Calculated properties

Calculations on BaYAlO4 [I4mm] with DFT (r2SCAN) (remark: without LO-TO splitting) yield a highest zone-center phonon frequency of 727 cm-1.
Calculations on Cd9Li [Pmmm] with PET-MAD-S 1.6 (machine-learned potential) (remark: without LO-TO splitting) yield a highest zone-center phonon frequency of 287 cm-1.
With SevenNet-l3i5 (machine-learned potential), we obtain for CaLa2HfO6 [P-6m2] (remark: without LO-TO splitting) a highest zone-center phonon frequency of 722 cm-1.
Calculations on Fe2AuPdNi4 [P4/mmm] with DFT (r2SCAN) (remark: without LO-TO splitting) yield a highest zone-center phonon frequency of 253 cm-1.
With PET-OMat-S (machine-learned potential), we obtain for Ca2LaPt2PdSn3 [Amm2] (remark: without LO-TO splitting) a highest zone-center phonon frequency of 189 cm-1.
With DFT-LDA, we obtain for YCrPd6 [P4/mmm] (remark: not the ground state; without LO-TO splitting) a highest zone-center phonon frequency of 224 cm-1.
With rVV10, we obtain for C7H12Cl6N6O6 [C2] (under 2 GPa pressure) (remark: without LO-TO splitting) a highest zone-center phonon frequency of 3584 cm-1.
Calculations on InGeP [P63mc] with PET-MAD-S 1.6 (machine-learned potential) (remark: without LO-TO splitting) yield a highest zone-center phonon frequency of 316 cm-1.